Simulation summary

1. Au2FeCoF12 [P-1]: r²SCAN+rVV10 ρ 5.907 g/cm³, average nearest-neighbor distance ⟨dNN⟩ 1.891 angstrom, cell parameter a 5.184 angstrom, lattice parameter b 5.604 angstrom, unit cell dimension c 7.357 angstrom, mean Co–neighbor distance (2 nearest neighbors) 1.757 angstrom
2. ZnCdGaNO₂ [P2₁, #4]: HSE06 ρ 6.212 g/cm³, average nearest-neighbor distance ⟨dNN⟩ 1.962 angstrom, cell parameter a 5.743 angstrom, lattice parameter b 5.385 angstrom, unit cell dimension c 5.816 angstrom, conventional-cell β 119.3 °
3. magnesium indium telluride [Ama2, #40]: HSE06 ρ 5.020 g/cm³, average nearest-neighbor distance ⟨dNN⟩ 2.784 angstrom, cell parameter a 8.969 angstrom, lattice parameter b 8.955 angstrom, unit cell dimension c 12.59 angstrom, mean In–neighbor distance (4 nearest neighbors) 2.820 angstrom; vs experiment: MgIn2Te4 (β-Cu2HgI4 type, I-42m): density 5.39 g/cm³
4. Mn₂VB₄ [P1, #1]: r²SCAN ρ 5.826 g/cm³, average nearest-neighbor distance ⟨dNN⟩ 1.938 angstrom, cell parameter a 4.238 angstrom, lattice parameter b 4.239 angstrom, unit cell dimension c 6.810 angstrom, mean Mn–neighbor distance (7 nearest neighbors) 2.222 angstrom